Calculated properties

We ran r2SCAN meta-GGA on the (1 1 -2) facet of WYYbLiO6 (P21, no. 4) and found that its surface energy per unit area is 1.15 J m⁻². When the (1 0 -1) facet of Zr24GeO47 (P1, no. 1) is calculated with r2SCAN meta-GGA, the surface energy per unit area is 1.29 J m⁻². When the (1 -1 0) facet of VO4BFH (P-1, no. 2) is calculated with r2SCAN+U+rVV10, the surface energy per unit area is 0.24 J m⁻². When the (11-20) surface of Mg(OH)Br (P3m1) is calculated with r2SCAN meta-GGA, the surface energy per unit area is 0.23 J m⁻². We ran r2SCAN meta-GGA on the (10-10) facet of Ti5Si3C (P63/mcm, no. 193) and found that its surface energy per unit area is 2.14 J m⁻². When the (11-20) facet of AcSi2 (P6/mmm, no. 191) is calculated with r2SCAN+rVV10, the surface energy per unit area is 0.82 J m⁻². When the (1 1 1) facet of RhCa2H6 (Fm-3m, no. 225) is calculated with r2SCAN meta-GGA, the surface energy per unit area is 0.60 J m⁻². We ran r2SCAN+rVV10 on the (140) surface of SiH2S (Amm2) and found that its surface energy per unit area is 0.13 J m⁻². We ran r2SCAN meta-GGA on the (10-12) facet of Cr3N4 (P-6m2, no. 187) and found that its surface energy per unit area is 1.72 J m⁻². When the (0 0 1) facet of Al2Fe4TaTi (P4/mmm, no. 123) is calculated with r2SCAN meta-GGA, the surface energy per unit area is 2.22 J m⁻². We ran r2SCAN+rVV10 on the (0 0 1) facet of Al2BaTe4 (Cccm, no. 66) and found that its surface energy per unit area is 0.45 J m⁻². When the (3 1 0) facet of SnPt (Pm-3m, no. 221) is calculated with r2SCAN+rVV10 (remark: perhaps lowered by a distortion), the surface energy per unit area is 0.22 J m⁻². When the (0 2 1) facet of Co2TiScSi2 (Pmn21, no. 31) is calculated with r2SCAN meta-GGA, the surface energy per unit area is 2.15 J m⁻². When the (013) surface of HfCoP (Pnma) (no spin) is calculated with r2SCAN+rVV10, the surface energy per unit area is 2.54 J m⁻². When the (1 1 1) facet of Hf6Y5La2N15 (Cm, no. 8) is calculated with r2SCAN meta-GGA, the surface energy per unit area is 1.81 J m⁻². When the (110) surface of Zn3Se2S (Cmc21) is calculated with r2SCAN+rVV10, the surface energy per unit area is 0.54 J m⁻². We ran r2SCAN+rVV10 on the (1 1 0) facet of B2 ruthenium aluminide (Pm-3m, no. 221) and found that its surface energy per unit area is 2.72 J m⁻². When the (1 0 0) facet of La2SiO4Te (Pbcm, no. 57) is calculated with r2SCAN meta-GGA, the surface energy per unit area is 0.66 J m⁻². When the (0 1 0) facet of zinc titanium nitride (ZnTiN2) (Pm, no. 6) is calculated with r2SCAN+rVV10 (remark: may be polar), the surface energy per unit area is 2.15 J m⁻². When the (2 0 1) facet of PtMg7Ca24O32 (C2/m, no. 12) is calculated with r2SCAN meta-GGA, the surface energy per unit area is 0.70 J m⁻². When the (111) surface of Ho3Ga5 (Cmcm) is calculated with r2SCAN meta-GGA, the surface energy per unit area is 1.21 J m⁻². We ran r2SCAN meta-GGA on the (0001) facet of Mg2SrP2 (P-3m1, no. 164) and found that its surface energy per unit area is 0.78 J m⁻². When the (2 0 1) facet of Zn3Ni2La (Pnma, no. 62) (spin-unpolarized) is calculated with r2SCAN meta-GGA, the surface energy per unit area is 1.15 J m⁻². When the (2 0 -1) facet of GeSiB5 (P21/c, no. 14) is calculated with r2SCAN meta-GGA, the surface energy per unit area is 2.39 J m⁻².